Mn4Co3Ni (I4/mmm), (100) surface, 10.0 Å film by r2SCAN -> mean nearest-neighbour (NN) spacing 2.460 Å, z_max − z_min of the slab's atomic positions 8.239 Å, shortest interatomic distance d_min 2.434 Å
TlAt(001) slab (Fm-3m), film 7.0 angstroms in thickness by HSE06 -> mean nearest-neighbour (NN) spacing 3.381 Å, z_max − z_min of the slab's atomic positions 3.399 Å, shortest interatomic distance d_min 3.381 Å
V4MoPt5 (P4/mmm), (110) surface, 7.6 Å film by PBEsol -> mean nearest-neighbour (NN) spacing 2.585 Å, z_max − z_min of the slab's atomic positions 5.593 Å, shortest interatomic distance d_min 2.520 Å
Sn2Nb(101) slab (I4/mcm), film 6.5 angstroms in thickness by r2SCAN -> mean nearest-neighbour (NN) spacing 2.818 Å, z_max − z_min of the slab's atomic positions 5.057 Å, shortest interatomic distance d_min 2.805 Å
Al3Pt(010) slab (Pnma), film 11.5 angstroms in thickness by r2SCAN -> mean nearest-neighbour (NN) spacing 2.494 Å, z_max − z_min of the slab's atomic positions 10.01 Å, shortest interatomic distance d_min 2.443 Å
Al(0001) slab (R-3m), film 14.0 angstroms in thickness by r2SCAN -> mean nearest-neighbour (NN) spacing 2.820 Å, z_max − z_min of the slab's atomic positions 11.67 Å, shortest interatomic distance d_min 2.820 Å
ZnNiCoTi(110) slab (F-43m), film 10.2 angstroms in thickness by r2SCAN -> mean nearest-neighbour (NN) spacing 2.432 Å, z_max − z_min of the slab's atomic positions 8.502 Å, shortest interatomic distance d_min 2.328 Å
Zr3HfCN3(110) slab (P4mm), film 6.9 angstroms in thickness by r2SCAN -> mean nearest-neighbour (NN) spacing 2.222 Å, z_max − z_min of the slab's atomic positions 4.827 Å, shortest interatomic distance d_min 2.150 Å
SnIn2Au3(010) slab (P2_1/m), film 3.8 angstroms in thickness by PBEsol -> mean nearest-neighbour (NN) spacing 2.717 Å, z_max − z_min of the slab's atomic positions 2.916 Å, shortest interatomic distance d_min 2.666 Å
LaNa3Cl6(11-20) slab (R-3), film 10.5 angstroms in thickness by r2SCAN -> mean nearest-neighbour (NN) spacing 2.711 Å, z_max − z_min of the slab's atomic positions 9.504 Å, shortest interatomic distance d_min 2.652 Å
GaPtZrLi(110) slab (F-43m), film 8.9 angstroms in thickness by r2SCAN -> mean nearest-neighbour (NN) spacing 2.624 Å, z_max − z_min of the slab's atomic positions 9.449 Å, shortest interatomic distance d_min 2.545 Å
cubic NaO3Cl(001) slab, film 9.9 angstroms in thickness by HSE06 -> mean nearest-neighbour (NN) spacing 1.658 Å, z_max − z_min of the slab's atomic positions 8.929 Å, shortest interatomic distance d_min 1.464 Å
Co3IrTe8 (C2/m), ultrathin sheet, thickness 1 layer by r2SCAN+rVV10 -> mean nearest-neighbour (NN) spacing 2.553 Å, out-of-plane distance between the outermost atoms 2.981 Å, lattice parameter a 7.275 Å
Mo4V(0001) slab (R-3m), film 8.9 angstroms in thickness by r2SCAN -> mean nearest-neighbour (NN) spacing 2.543 Å, z_max − z_min of the slab's atomic positions 7.626 Å, shortest interatomic distance d_min 2.440 Å
CdK2GeSe4(100) slab (I-4), film 3.8 angstroms in thickness by HSE06 -> mean nearest-neighbour (NN) spacing 2.675 Å, z_max − z_min of the slab's atomic positions 2.164 Å, shortest interatomic distance d_min 2.412 Å
In3CuIr2Mg3(10-10) slab (P-62m), film 6.6 angstroms in thickness by r2SCAN -> mean nearest-neighbour (NN) spacing 2.669 Å, z_max − z_min of the slab's atomic positions 5.212 Å, shortest interatomic distance d_min 2.646 Å
ordered Sc0.25In0.25Al0.5N(010) slab (C2/m), film 7.6 angstroms in thickness by r2SCAN -> mean nearest-neighbour (NN) spacing 2.018 Å, z_max − z_min of the slab's atomic positions 6.476 Å, shortest interatomic distance d_min 1.895 Å
Zn5Au2Co(100) slab (I4/mmm), film 7.9 angstroms in thickness by r2SCAN -> mean nearest-neighbour (NN) spacing 2.505 Å, z_max − z_min of the slab's atomic positions 6.176 Å, shortest interatomic distance d_min 2.418 Å
Y5P4S, (100) slab, thickness ≈ 9 Å, indexed as {310} in the underlying cubic cell, Sc substituted for the outermost Y by PBEsol -> mean nearest-neighbour (NN) spacing 2.655 Å, out-of-plane distance between the outermost atoms 7.950 Å, nearest-neighbor distance between a substituted site and the rest of the film 2.501 Å
YPtNi (P-62m), (10-10) surface, 5.9 Å film by r2SCAN -> mean nearest-neighbour (NN) spacing 2.567 Å, z_max − z_min of the slab's atomic positions 4.465 Å, shortest interatomic distance d_min 2.532 Å
Ni8Ta5(10-11) slab (R-3m), film 12.2 angstroms in thickness by r2SCAN -> mean nearest-neighbour (NN) spacing 2.448 Å, z_max − z_min of the slab's atomic positions 11.58 Å, shortest interatomic distance d_min 2.267 Å
RhCr(110) slab (P4/mmm), film 9.2 angstroms in thickness by r2SCAN -> mean nearest-neighbour (NN) spacing 2.608 Å, z_max − z_min of the slab's atomic positions 8.258 Å, shortest interatomic distance d_min 2.605 Å
RbClF(110) slab (I4/mmm), film 8.4 angstroms in thickness by HSE06 -> mean nearest-neighbour (NN) spacing 2.420 Å, z_max − z_min of the slab's atomic positions 5.993 Å, shortest interatomic distance d_min 2.025 Å
Ra2CaSeO6 (Fm-3m), (110) surface, 8.8 Å film by r2SCAN -> mean nearest-neighbour (NN) spacing 2.059 Å, z_max − z_min of the slab's atomic positions 8.285 Å, shortest interatomic distance d_min 1.725 Å
AlGaFe(100) slab (I4mm), film 12.1 angstroms in thickness by r2SCAN -> mean nearest-neighbour (NN) spacing 2.526 Å, z_max − z_min of the slab's atomic positions 11.16 Å, shortest interatomic distance d_min 2.468 Å
Ir6NbTi5(010) slab (Immm), film 10.5 angstroms in thickness by r2SCAN -> mean nearest-neighbour (NN) spacing 2.563 Å, z_max − z_min of the slab's atomic positions 9.854 Å, shortest interatomic distance d_min 2.458 Å
Ga4La9(101) slab (I4/m), film 9.3 angstroms in thickness by r2SCAN -> mean nearest-neighbour (NN) spacing 3.060 Å, z_max − z_min of the slab's atomic positions 8.245 Å, shortest interatomic distance d_min 2.990 Å
V3SiC(001) slab (Pnma), film 11.1 angstroms in thickness by r2SCAN -> mean nearest-neighbour (NN) spacing 2.076 Å, z_max − z_min of the slab's atomic positions 9.901 Å, shortest interatomic distance d_min 1.918 Å
SbTeSe(100) slab (C2/m), film 6.3 angstroms in thickness by r2SCAN -> mean nearest-neighbour (NN) spacing 2.820 Å, z_max − z_min of the slab's atomic positions 3.619 Å, shortest interatomic distance d_min 2.733 Å
Cd3S2Se(010) slab (Fdd2), film 12.5 angstroms in thickness by HSE06 -> mean nearest-neighbour (NN) spacing 2.526 Å, z_max − z_min of the slab's atomic positions 10.95 Å, shortest interatomic distance d_min 2.463 Å
Sb6S2Se2Te5 (C2/m), sheet, 2 layers by r2SCAN+D3(BJ) -> mean nearest-neighbour (NN) spacing 2.847 Å, out-of-plane distance between the outermost atoms 17.64 Å, mean interlayer distance 10.20 Å
WRu3Al2, (110) film, about 8 Å thick ({110} on the underlying cubic axes), with Cu for the outermost Al by PBEsol -> mean nearest-neighbour (NN) spacing 2.530 Å, out-of-plane distance between the outermost atoms 6.486 Å, nearest-neighbor distance between a substituted site and the rest of the film 2.584 Å